Calculated properties

formula; space group; theory; remark; result
MoMnCo2; P4/mmm; r2SCAN; -; "CIELAB lightness L* 80; CIELAB a* -1; color parameter b* -3; CIELAB chroma 3"
Li2TlPdBr6; P-1, no. 2; r²SCAN+rVV10; -; ΔHf -1.0 eV atom⁻¹
Y7Pt2Se2; Imm2, no. 44; r2SCAN; -; "C_abs/V of a small sphere in water (400–700 nm) 23 μm²/μm³; C_abs/V of a small sphere in water (700–1350 nm) 6.9 μm²/μm³"
Au5As; Amm2; r2SCAN; -; DOS(EF) 0.25 per eV per atom
Ba2AgZn3; Cm; r2SCAN; -; "Ba 5p orbital occupancy per atom 6.0; Ba 5p-band center vs. EF (occupied states) -14.01 eV; Ag 4d orbital occupancy per atom 9.9; Ag 4d-band center vs. EF (occupied states) -4.92 eV; Zn 3d orbital occupancy per atom 10; Zn 3d-band center vs. EF (occupied states) -7.28 eV"
BaCo2Ga2; Fddd, no. 70; r2SCAN; -; "main component Vzz of the EFG tensor at Ba 9.69 ×10²¹ V/m²; barium electric field gradient (EFG) asymmetry parameter 0.59; magnitude of CQ(Ba) 55.3 MHz; highest ν_NQR(Ba) 29.2 MHz; main component Vzz of the EFG tensor at Co -3.32 ×10²¹ V/m²; cobalt electric field gradient (EFG) asymmetry parameter 0.80"
V15Au; Pmmm, no. 47; r2SCAN; -; volume per atom 14 A^3/atom
NaSr2YSe4; P2/m, no. 10; r²SCAN+rVV10; -; "electron DOS effective mass 0.68 m_e; Nc at room temperature 1.4e+19 cm⁻³; spacing of the two lowest CBs 1.73 eV; mh* 0.98 m_e; density of states effective mass of holes 1.2 m_e; valence-band effective DOS at room temperature 3.3e+19 cm⁻³"
TaRu3; Pm-3m, no. 221; r2SCAN; -; "shear elastic modulus 137 GPa; E 358 GPa; Poisson's ratio 0.30; mass density 13.9 g/cm³; K 300 GPa; AU 0.69"
Y3IrSi2; Pnma, no. 62; r2SCAN; -; "average partial charge on yttrium by Bader partitioning 1.61 e; average partial charge on iridium by Bader partitioning -2.13 e; average partial charge on silicon by Bader partitioning -1.35 e"
Ca8SnGe2; C2/m, no. 12; r2SCAN; -; "Ge 4p orbital occupancy per atom 4.4; Ge 4p-band center vs. EF (occupied states) -2.07 eV"
Y2Pt4InSi3; P-4m2, no. 115; r2SCAN; -; "4d-projected local density of states at the Fermi level per eV per yttrium atom 0.68; 5d-projected local density of states at the Fermi level per eV per platinum atom 0.37; 5s-projected local density of states at the Fermi level per eV per indium atom 0.041; 5p-projected local density of states at the Fermi level per eV per indium atom 0.30; 3p-projected local density of states at the Fermi level per eV per silicon atom 0.37"
CaCu2(P2O7)2; P-1, no. 2; r²SCAN shifted to the HSE06 gap; -; "index of refraction at 589 nm along a principal axis tilted 30° from a 1.90; RI at 589 nm (along b) 2.50; n at 589 nm along the indicatrix axis 33° from the crystallographic c axis 2.65"
Pd8AgSe2; Cm, no. 8; r2SCAN; -; "average partial charge on palladium by Bader partitioning -0.01 e; average partial charge on silver by Bader partitioning 0.13 e; average partial charge on selenium by Bader partitioning -0.04 e"
CdSbI; P21/m; r²SCAN+rVV10; -; "electron effective mass parallel to the layers 0.20 m_e; electron DOS effective mass 0.32 m_e; Nc at room temperature 4.4e+18 cm⁻³; spacing of the two lowest CBs 0.51 eV; mh* 0.56 m_e; in-plane hole effective mass m*h,∥ 0.39 m_e"
ScCu2Si3; C2/m; r2SCAN; -; "CIELAB lightness L* 79; CIELAB a* 1; color parameter b* -1; CIELAB chroma 2"
BaPF; Cmcm, no. 63; r2SCAN; -; "main component Vzz of the EFG tensor at F 0.89 ×10²¹ V/m²; fluorine electric field gradient (EFG) asymmetry parameter 0.20"
Be2Te7Cl6; Pnnm, no. 58; HSE06; -; "calculated smallest valence-to-conduction band separation at the same k-point 2.14 eV; calculated energy gap including spin-orbit interaction 1.59 eV; calculated min. direct gap (incl. SOC) 1.97 eV"
Na2Ni(SO4)2·4H2O; P21/c; r²SCAN+U; -; "magnitude of CQ(Ni) 9.23 MHz; highest ν_NQR(Ni) 4.82 MHz; main component Vzz of the EFG tensor at S -1.01 ×10²¹ V/m²; sulfur electric field gradient (EFG) asymmetry parameter 0.40; magnitude of CQ(S) 1.69 MHz; highest ν_NQR(S) 0.865 MHz"
NaGe6As6; C2/m; r2SCAN; -; As 4p-band center vs. EF (occupied states) -4.23 eV
WFe14Ge; Cmmm, no. 65; r2SCAN; -; "5d-projected local density of states at the Fermi level per eV per tungsten atom 0.74; 3d-projected local density of states at the Fermi level per eV per iron atom 0.53; 4s-projected local density of states at the Fermi level per eV per germanium atom 0.061; 4p-projected local density of states at the Fermi level per eV per germanium atom 0.15"
La4PtAgAu2; R-3m; r2SCAN; -; "main component Vzz of the EFG tensor at Ag -3.79 ×10²¹ V/m²; silver electric field gradient (EFG) asymmetry parameter 0.00"
PmAsO4; I41/amd; r2SCAN; 4f levels left out; "energy above the convex hull 0.0 meV/atom; mass density 5.59 g/cm³"
Rb6PoO6; R-3; r2SCAN; -; "⟨V_Bader⟩(Rb) 26.5 Å³; ⟨V_Bader⟩(Po) 12.7 Å³; ⟨V_Bader⟩(O) 17.1 Å³"